Simulation summary

## C30H18N10PtS6 [P-1]
r2SCAN+rVV10 results
enthalpy of formation: 0.08 eV atom⁻¹

## C9H7FO2S [P-1]
r2SCAN+rVV10 results
carbon 2p occupation number per atom: 2.9
mean energy of the filled carbon 2p states measured from the valence band edge: -4.07 eV
hydrogen 1s occupation number per atom: 0.7
mean energy of the filled hydrogen 1s states measured from the valence band edge: -5.65 eV
oxygen 2p occupation number per atom: 4.8
mean energy of the filled oxygen 2p states measured from the valence band edge: -2.86 eV